Calculated properties

[hybrid DFT (HSE06)] SrCa3Co2Ag2N2 in Fmmm, #69: bulk modulus = 74 GPa
[PET-MAD-S 1.6 (machine-learned potential)] ZnHg2STe2 in P3m1: lowest zone-center optical phonon frequency (negative if imaginary) = 18.39 1/cm